Simulation summary

PtCuAsS₂ in Cmc2₁, no. 36, Sb on the Pt site (Sb_Pt), substitution level 1/6 / GGA-PBEsol / substitution energy 2.06 eV
WMoS₂Se₂ in P-6m2, no. 187, Ta on the W site (Ta_W), substitution level 1/4 / PBE+D3(BJ) / substitution energy -0.45 eV
CdAl₂S₄ in I4₁/amd, no. 141, In on the Cd site (In_Cd), substitution level 1/4 / LAK (remark: doubtful: it includes the strain energy of another functional's geometry) / substitution energy 1.58 eV
NbSiC₂ in P3m1, no. 156, Mo on the Nb site (Mo_Nb) (site 2 of 2), substitution level 1/8 / LDA (remark: doubtful: it includes the strain energy of another functional's geometry) / substitution energy 0.46 eV